Simulation summary

Formula, System, Method, Remark, Mean size of the quadrupole coupling C_Q of ¹⁷O (over all) [MHz], Mean size of the quadrupole coupling C_Q of ¹⁷O (over the 3 bonded to 2 metals) [MHz], Mean size of the quadrupole coupling C_Q of ¹⁷O (over the 81 bonded to 3 metals) [MHz], Mean size of the quadrupole coupling C_Q of ¹⁷O (over the 12 bonded to 4 metals) [MHz]
amorphous Ga-Zn oxide (Ga:Zn = 2:1), "96 O atoms, defect-free, quenched sample 7", LAK on r²SCAN geometries, such values missed their lab check; a learned potential made the glass, 4.57, 4.89, 4.78, 3.05